DFT results

We ran r2SCAN meta-GGA on rhodium diffusion via vacancies in hexagonal Ti2AlN (P63/mmc) (on Al's site, paired with a vacancy of Al) and found that its local magnetic moment on Rh in the transition state is 0 μB, its transition-state relaxation volume is 0.5 Å^3, its d_min(Rh-Ti) at the TS is 2.78 Å and its d_min(Rh-Al) at the TS is 2.79 Å.